Computed values

Co2RuO4 (Imma) / PET-OMat-S (machine-learned potential) / average volume per atom: 10.4 Å^3/atom